## In<sub>2</sub>AlAsSb<sub>2</sub> (P3m1, #156), +2% equibiaxial strain in (0001)
LC-ωPBE results
volume: 30.0 Å³/atom

## ScGe<sub>2</sub>SbSe<sub>2</sub>S<sub>3</sub> (Cm, #8)
optPBE-vdW results
volume: 24.7 Å³/atom

## Na<sub>3</sub>TaSe<sub>3</sub>S (Cm, #8)
HSE results
volume: 31.5 Å³/atom

## LiIn2AsTe2 (I-4m2)
PBEsol+D3 results
volume: 30.2 Å³/atom

## SbGa<sub>2</sub>Al<sub>2</sub>N<sub>5</sub> (R3m, #160)
SevenNet-l3i5 (machine-learned potential) results
volume: 12.4 Å³/atom

## VWAuPt (Pmmm, #47)
PET-OMat-S (machine-learned potential) results
volume: 15.4 Å³/atom

## Hf<sub>3</sub>CO<sub>2</sub> (Immm, #71), +2% equibiaxial strain in (001)
CHGNet 0.3.0 (machine-learned potential) results
volume: 12.7 Å³/atom

## Y<sub>3</sub>GaO (Pm-3m, #221)
MACE-MPA-0 (machine-learned potential) results
volume: 20.9 Å³/atom

## NiCu2Pt (P4/mmm)
TPSS results
volume: 12.3 Å³/atom

## In<sub>3</sub>Al<sub>4</sub>P<sub>7</sub> (R3m, #160)
GFN1-xTB (tight binding) results
volume: 23.5 Å³/atom

## Ba<sub>2</sub>SnS<sub>3</sub> (P-3m1, #164)
PET-OMAD-S (machine-learned potential) results
volume: 29.3 Å³/atom

## ScInSSe (R3m, #160)
SCAN+rVV10 results
volume: 24.3 Å³/atom

## SrMg<sub>2</sub>TeO<sub>6</sub> (R-3, #148)
r²SCAN results
volume: 12.7 Å³/atom

## BaSrCoPdN (Imma, #74)
SG4 results
volume: 20.8 Å³/atom

## HfPd<sub>3</sub>Zn<sub>2</sub> (P4/mmm, #123)
HSE results
volume: 15.7 Å³/atom

## NaCaScF<sub>6</sub> (P3, #143)
r²SCAN results
volume: 11.2 Å³/atom

## K3RbF4 (Cmmm)
r2SCAN+D4 results
volume: 19.6 Å³/atom

## ZnRhF6 (R-3), +2.4% biaxial strain in the (0001) plane
HISS results
volume: 13.4 Å³/atom

## IrPtCuAl (F-43m, #216)
N12 results
volume: 13.3 Å³/atom

## WFe<sub>3</sub>Si<sub>2</sub> (P4/mmm, #123), +1.5% axial strain in the [100] direction
r²SCAN results
volume: 11.1 Å³/atom

## YSH (P63/mmc), +1% biaxial strain in the (11-20) plane
PET-OMat-S (machine-learned potential) results
volume: 15.4 Å³/atom

## Ru<sub>4</sub>GeSi<sub>3</sub> (R3, #146), external pressure of 4 GPa
optB86b-vdW results
volume: 13.3 Å³/atom

## Ca<sub>2</sub>PdIn (Cmmm, #65)
PET-OMat-S (machine-learned potential) results
remark: doubtful: it relaxed to a cell whose proportions differ from the given one's by over 8%
volume: 25.3 Å³/atom

## Cd<sub>3</sub>HgZn<sub>2</sub>TeSe<sub>5</sub> (Cm, #8)
DFT-LDA results
volume: 26.5 Å³/atom